Formula; Symmetry; Method; Result
CaNiRhAs2; P4/nmm; r²SCAN; ΔHf -0.82 eV per atom
C₇H₃FIN; P1̄; r²SCAN+rVV10; "calculated direct band gap 3.26 eV; calculated Eg^SOC 3.16 eV"
AgNa₂AsO₄; Pmn2₁; r²SCAN; ΔHf -1.49 eV per atom
U₂PaCs₃As₆; C2/m; r²SCAN+rVV10; "electron density-of-states effective mass 15 m_e; Nc at 300 K 1.4e+21 cm⁻³; CB1–CB2 separation within the CBM spin channel 0.00 eV; hole mass 1.7 m_e; valence band DOS mass 3.6 m_e; effective density of states in the valence band at 300 K 1.7e+20 cm⁻³"